AgAl2Cu4 (R3m) by SevenNet-0 (machine-learned potential) -> elastic constant C44 27.47 GPa, VRH Poisson's ratio 0.380, vL (polycrystal) 4.548 km/s, transverse sound velocity vt of the polycrystalline aggregate 1.998 km/s, ΘD (elastic) 279.9 K
GaHg2LiTe4 (I-42m) by PET-OMat-S (machine-learned potential) (remark: without LO-TO splitting) -> top zone-centre optical mode 284 cm⁻¹
CMoN5NbW4 (Pm) by HSE06 hybrid DFT -> ΔHf -0.3 eV per atom
MgCdS2 (P3m1) by PBEsol+D3(BJ) -> harmonic average of the effective mass of holes over crystal directions 0.493 m_0
Cr2PdS6 (P-31m), under 2 GPa pressure by MS-B86bl -> V/N 18 Å^3/atom
RhTeBr (P3m1) by vdW-DF2 -> elastic constant C13 14.44 GPa, elastic constant C33 25.80 GPa, elastic constant C44 6.80 GPa, VRH Poisson's ratio 0.293
Ir2Co2PtAl5 (C2/m) by DFT (PBEsol) -> a 13.26 Å, b-axis length 4.041 Å, unit cell dimension c 5.146 Å, density 10.71 g/cm³, mean NN distance 2.518 Å, lattice angle β of the conventional cell 110.6 °
Cl6MnRh (C2), magnetic configuration: parallel by r2SCAN+rVV10 -> maximum local spin moment 3.849 Bohr magnetons
Ca4ClS2Sb (I4/mmm) by r2SCAN meta-GGA -> ΘD (elastic) 358.8 K
Mg2ZnAs2 (Ibam), +1.5% uniaxial strain along [001] by TM -> V/N 19 Å^3/atom
Ag4IrNiAl6 (P4mm) by DFT-LDA (remark: doubtful: it includes the strain energy of another functional's geometry) -> ΔHf -0.3 eV per atom
Mo3S5Te (P3m1) by optB88-vdW -> electronic density of states near the Fermi level (within about 0.2 eV) 0.384 states/eV per atom